Calculations on orthorhombic As2GeK2 in Ibam, orthorhombic with ensemble Monte Carlo (on r2SCAN's valleys corrected by HSE06) (remark: with couplings borrowed from higher states, still rising where the simulation ends) yield a maximum drift velocity of electrons at 600 K of 0.191 10⁷ cm/s. With ensemble Monte Carlo (on r2SCAN's valleys corrected by HSE06, with an input set by hand), we obtain for Ag2InGaO4 in P2/m (bands: hse06, direction: fastest, kelvin: 600, field: 100, length: 50, mass: 0.4) (remark: with an input chosen by hand) a maximum drift velocity of electrons at 600 K of 1.43 10⁷ cm/s, a field at which electrons reach 90% of their maximum velocity at 600 K of 300 kV/cm, a drift velocity of electrons at 100 kV/cm and 600 K of 0.48 10⁷ cm/s, a mean energy of electrons at 100 kV/cm and 600 K of 0.091 eV, a mean velocity of electrons over their first 50 nm at 100 kV/cm and 600 K of 0.46 10⁷ cm/s and an electron mobility along the field by Monte Carlo at 600 K of 52 cm²/(V s). With ensemble Monte Carlo (on r2SCAN's valleys corrected by HSE06), we obtain for Rb2Li2SiO4 in P-1 (remark: still rising where the simulation ends) a maximum drift velocity of electrons at 600 K of 1.252 10⁷ cm/s. Calculations on Ruddlesden–Popper Ba3O7Sn2 with ensemble Monte Carlo (on r2SCAN's valleys corrected by HSE06) (remark: still rising where the simulation ends) yield a maximum drift velocity of electrons at 600 K of 1.398 10⁷ cm/s. With ensemble Monte Carlo (on r2SCAN's valleys corrected by HSE06, with an input set by hand), we obtain for chalcopyrite As2MgSn in I-42d, tetragonal (bands: hse06, direction: fastest, kelvin: 600, field: 100, length: 50, alpha: 0.68) (remark: with an input chosen by hand) a maximum drift velocity of electrons at 600 K of 1.179 10⁷ cm/s, a field at which electrons reach 90% of their maximum velocity at 600 K of 6.3 kV/cm, a field at the electrons' peak velocity at 600 K of 8.4 kV/cm, a fall of the electrons' velocity between the field of its maximum and twice that field at 600 K of 37 %, a drift velocity of electrons at 100 kV/cm and 600 K of 0.31 10⁷ cm/s and a mean energy of electrons at 100 kV/cm and 600 K of 0.681 eV.